First-principles data

Compound	Symmetry	Theory	m$_{e}$* (DOS) [m0]	Conduction-band effective DOS at 300 K [cm⁻³]	Spacing of the two lowest CBs [eV]	m$_{h}$* [m0]	m*$_{DOS}$,h [m0]	N$_{v}$ at 300 K [cm⁻³]
KBa4B3N6	Im-3m	r2SCAN	0.42	6.9e+18	0.07	1.2	3.3	1.5e+20
KScGeTe3	P21/m	r2SCAN+rVV10	1.2	3.3e+19	0.18	1.1	2.2	8.2e+19
C12H20N2OSi	P21	r2SCAN+rVV10	15	1.5e+21	0.00	6.0	8.7	6.5e+20
BaIn$_{2}$Te$_{4}$	I4/m	r2SCAN+rVV10	0.35	5.3e+18	1.64	0.63	1.0	2.7e+19